- YCo5P3 in Cmcm: DFT-r2SCAN maximum ρλ over the transport axes 36.5 ×10⁻¹⁶ Ω m², current spin polarization 69 %
- rhombohedral Y8AuTe4Se3 in R-3m: r²SCAN+rVV10 maximum ρλ over the transport axes 35.5 ×10⁻¹⁶ Ω m²